(110)-oriented As$_{2}$La$_{4}$STe surface (space group Imma), film thickness 12.2 Å by DFT (r2SCAN) -> vacuum work function 2.69 eV
La$_{3}$NPSb (space group P2$_{1}$/m) by DFT (PBEsol) -> Hill-averaged shear modulus G$_{H}$ 26.06 GPa, Hill-averaged Young's modulus 63.99 GPa, polycrystalline Poisson's ratio ν (Hill average) 0.228, v$_{L}$ (polycrystal) 3.658 km/s, polycrystalline shear wave velocity 2.172 km/s, Debye characteristic temperature from elastic data 232.5 K
(11-20)-oriented GaTeY$_{2}$ surface (space group R-3m), film thickness 10.1 Å by rev-vdW-DF2 -> vacuum work function 3.35 eV
Li2BeSiTe4 (space group I-4), Co substituting for Li (site 1 of 2), 1 in 8 by PBEsol+SOC -> total spin magnetic moment of the cell 1.997 μB, largest single-site spin moment (m$_{max}$) 1.707 μB, maximum absolute m$_{orb}$ over all atomic sites 0.370 μB
SnGe2 (space group Imma), (110) surface, 4.0 Å film, hydrogen-capped by DFT (PBEsol) -> theoretical minimum direct band gap 2.879 eV
D022 NbAl3 (space group I4/mmm), Bi substituting for Al (site 1 of 2), 1 in 27 by DFT (PBEsol) -> density of states within about 0.4 eV of the Fermi energy 0.257 states/eV per atom
PSc$_{3}$Te (space group P2$_{1}$/m) by HISS+SOC -> theoretical electronic band gap 0.00 eV
(110)-oriented CrW$_{8}$ surface (space group I4/mmm), film thickness 13.2 Å by optB86b-vdW (remark: doubtful: it includes the strain energy of another functional's geometry) -> surface energy 3.59 J m-2